- Gd2ZnTiO6 (P21/c): DFT-PBE max. atomic moment 6.79 Bohr magnetons, spontaneous magnetization 0.00 T, energetic preference for ferromagnetism over the lowest-lying alternative ordering -3 meV per magnetic atom
- GdMnGe₂O₇ (Cmme): r2SCAN+U magnetic moment 0.0 μB per atom
- beryllium tin fluoride BeSnF₄ (P2₁/m): rev-vdW-DF2 mean atomic volume 14 A^3/atom
- potassium manganese palladium bromide KMnPdBr₅ (P2₁/m): r2SCAN+U+rVV10 formation energy -1.1 eV per atom
- zircon-type DyCrO₄: DFT-PBE bulk elastic modulus 128 GPa
- Li₂FeSiO₄ (I2₁2₁2₁), element: Fe: PBEsol+U+V (U and V by linear response) largest magnetic moment on any atom calculated with PBEsol+U+V 3.32 Bohr magnetons
- Pt₅Sn intermetallic (Cmmm): DFT-PBE calculated density 18.51 g/cm^3, ΔE vs. competing phases 39 meV atom⁻¹, cohesion energy 5.35 eV per atom, DOS(EF) 1.25 per eV per atom
- Ga(OH)F₂ (Cc): r2SCAN+rVV10 mean atomic volume 9 A^3/atom
- Ba3TiTc2O9 (Amm2): r2SCAN+U formation energy -2.8 eV per atom
- lithium chromium vanadium oxide LiCrV₆O₈ (P2/m): r2SCAN+U calculated density 5.31 g/cm^3, ΔE vs. competing phases 55 meV atom⁻¹
- ZnMnO2 (R-3m): DFT-r2SCAN formation energy -1.7 eV per atom
- thallium niobium sulfide Tl₃NbS₄ (I4̄3m): DFT-r2SCAN mean atomic volume 29 A^3/atom
- barium lutetium zinc oxide BaLu₂ZnO₅ (Immm): r2SCANh formation energy -3.1 eV per atom
- zirconium nickel beryllium silicide ZrNi₈BeSi₄ (I4/mcm): DFT-r2SCAN computed band gap 0.0 eV
- Ti₄V₂Cu₃ intermetallic (I4/mmm): DFT-PBE calculated density 6.15 g/cm^3, ΔE vs. competing phases 44 meV atom⁻¹, cohesion energy 4.78 eV per atom, DOS(EF) 1.19 per eV per atom
- U₂Mo intermetallic (Fmmm): DFT-r2SCAN calculated density 16.81 g/cm^3, ΔE vs. competing phases 88 meV atom⁻¹, cohesion energy 5.43 eV per atom, DOS(EF) 1.52 per eV per atom
- Be₂NH (R3̄m): diffusion Monte Carlo on cohesion (with LDA's fixed nodes) atomisation energy per atom calculated with diffusion QMC 4.24 eV per atom
- barium manganese palladium oxide Ba₈Mn₁₃Pd₃O₄₀ (P1̄): r2SCAN+U formation energy -2.1 eV per atom
- Pd₃S₄Cl₂ (C2/m): r2SCAN+rVV10 formation energy -0.5 eV per atom
- Na2CoGeO4 (Pc): DFT-PBE magnetic moment 0.4 μB per atom
- FeH3 (Pm-3m): PBEsol+DMFT at 600 K with a fixed double counting magnetic-ion share of the DMFT DOS at the gap edge where that share is smaller (0 if gapless or if a wide band sets the gap) 0.0 %
- CoNi₅ intermetallic (P6̄2m), double counting: fixed, kelvin: 600: PBEsol+DMFT at 600 K with a fixed double counting, paramagnetic DMFT spectral gap in the paramagnetic state 0.0 eV, ratio of the DMFT effective mass to the band mass 2.3, coefficient of the T-linear electronic heat capacity per formula unit in DMFT 136.1 mJ/(mol K²), max. long-lived local moment mz (DMFT, PM phase) 1.3 Bohr magnetons, highest DMFT-calculated instantaneous local moment along the quantization axis 1.77 Bohr magnetons
- ordered Cs₀.₂Rb₀.₈F (C2/m): r2SCAN+rVV10 magnetic moment 0.0 μB per atom
- lithium cobalt ruthenium oxide Li₈Co₃RuO₁₂ (P3m1): r2SCAN+U formation energy -1.7 eV per atom
- lithium lead fluoride Li₂PbF₆ (P3̄1m): r2SCAN+rVV10 magnetic moment 0.0 μB per atom
- CaIrO3-type Fe₂O₃: r2SCAN+U formation energy -1.5 eV per atom; vs measured: Fe2O3 (α, R-3c): formation enthalpy -825.5 kJ/mol, or -1.7111 eV/atom (298 K)
- potassium nickel chromium fluoride KNiCrF₆ (F4̄3m): DFT-r2SCAN calculated density 3.66 g/cm^3, ΔE vs. competing phases 17 meV atom⁻¹, cohesion energy 4.42 eV per atom
- PtCuBe₂ intermetallic (Cmme): DFT-r2SCAN formation energy -0.5 eV per atom
- strontium copper gallium oxide Sr₂CuGa₂O₇ (P4̄2₁m): DFT-r2SCAN calculated density 4.64 g/cm^3, ΔE vs. competing phases 160 meV atom⁻¹, cohesion energy 4.72 eV per atom
- barium iron nickel arsenide BaFeNiAs₂ (I4̄m2): DFT-r2SCAN mean atomic volume 21 A^3/atom
- copper scandium sulfide Cu₃ScS₃ (R3̄): DFT-HSE06 computed band gap 1.9 eV; vs measured: Cu3ScS3 (trigonal, P-3): band gap 1.86 eV (thermal gap from conductivity)
- NbOCl3 (P-421m): r2SCAN+rVV10 G 11.8 GPa, modulus of elasticity in tension 29 GPa